compound & symmetry & case & functional & γ_surf [J/m2] \\
\hline
Hf₂S₃ & R3̄ & (112̄0) slab, 12.1 Å thick film & GGA-PBEsol & 0.9 \\
SrCa2Au & P4mm & (110) surface, 8.0 Å film & GGA-PBEsol & 0.5 \\